Q: What does anisotropic Eliashberg theory in r2SCAN give for V8Ru (I4/mmm)?
A: The anisotropic Eliashberg T_c (r2SCAN, with any spin-orbit correction) is 11.9 K.

Q: What does anisotropic Eliashberg theory in r2SCAN give for Sr₂RhGa intermetallic (R3m)?
A: The anisotropic Eliashberg T_c (r2SCAN, with any spin-orbit correction) is 0.0 K.